ωB97X-D3(BJ) predicts that the gas-phase pre-insertion complex of ScBr3 and SiF2 leading to Sc(SiBrF2)Br2 (singlet) has a Sc-Br distance (bond that the reaction breaks) of 2.54 Å, a Sc-Br Mayer bond order (bond that the reaction breaks) of 0.70, a Sc-Si distance (bond that the reaction forms) of 3.25 Å, a Sc-Si Mayer bond order (bond that the reaction forms) of 0.04, a Si-Br distance (bond that the reaction forms) of 2.65 Å and a Si-Br Mayer bond order (bond that the reaction forms) of 0.51.